Simulation summary

Compound  Space group  Case  Functional  Remark  Result
MnAuCuAl(110) surface  F-43m  slab thickness = 4.3 Å  DFT (PBEsol)  -  surface energy 1.42 J m-2
Ba5AgZn4  P4/mmm  (110) surface, 8.5 Å film  DFT (PBEsol)  -  work function φ 2.54 eV
4Hb-TaS2  P63/mmc  -  DFT-LDA  -  average DOS within approximately ±0.4 eV of the Fermi level 0.512 states/eV per atom
Zr3TaC2N2(11-20) surface  R-3m  slab thickness = 6.4 Å  r2SCAN meta-GGA  doubtful  average DOS within approximately ±0.2 eV of the Fermi level 0.427 states/eV per atom
BiAlO3  Pcca  (001) surface, 19.6 Å film  r2SCAN meta-GGA  -  conduction band minimum below the vacuum level 3.63 eV
CePdGa6  P4/mmm  Ge_Ga center (next to 5 Ga), 1-in-24 replacement  BEEF-vdW  doubtful: the cells may be in different spin or electronic states, so their differences needn't come from the stated change  net spin magnetization integrated over the cell 3.518 Bohr magnetons
MgIn2SnO6  R3  -  GAM  -  calculated largest Eg near the Fermi energy 1.753 eV; calculated energy separation between the highest filled and lowest empty states 1.753 eV
theta-CuGa2(001) surface  -  slab thickness = 5.8 Å  v2-sregTM  doubtful  work function φ 4.53 eV
Ta4V3Rh  P4/mmm  Fe_V center (site 3 of 3), 1-in-12 replacement  r2SCAN+rVV10  -  ΔE_sub 0.08 eV
SrAu5Zn  -  (100) slab, thickness ~11 Å, Pd replacing the outermost Au atoms  DFT (PBEsol)  -  average nearest-neighbour interatomic distance 2.713 angstrom; thickness excluding van der Waals radii 9.396 angstrom; substituent–host nearest-neighbor distance in the film 2.597 angstrom
MgY2CoO6(11-20) surface  R-3  slab thickness = 10.8 Å  DFT (PBEsol)  -  surface energy 1.28 J m-2
Ba3Mg2In7  C2/m  neutral V_In center (7-fold site), 36-site supercell  HSE06 hybrid DFT  -  average DOS within approximately ±0.4 eV of the Fermi level 0.403 states/eV per atom
Ta5Mo4Pt(101) surface  P4/mmm  slab thickness = 9.5 Å  r2SCAN meta-GGA  -  average nearest-neighbour interatomic distance 2.650 angstrom; slab thickness d between the centres of the outermost atoms 8.509 angstrom; separation of the closest pair of atoms 2.520 angstrom
Hf3RhCo2Al3  P-62m  -  HSE06 hybrid DFT  -  calculated E_gap 0.00 eV
Zr2MnIr2CuAl2  P-4m2  Ag_Ir center (site 1 of 2), 1-in-8 replacement  SG4  -  average DOS within approximately ±0.4 eV of the Fermi level 0.555 states/eV per atom
ordered Ba2NBr0.25Cl0.25I0.5  P2/m  -  DFT (PBEsol)  doubtful: it relaxed to a cell whose proportions differ from the given one's by over 8%  harmonic mean of the directional hole effective masses 1.395 m_e; ΔH_mix relative to Ba4N2BrI (R-3m) and Ba4N2ClI (R-3m) 1.713 meV atom⁻¹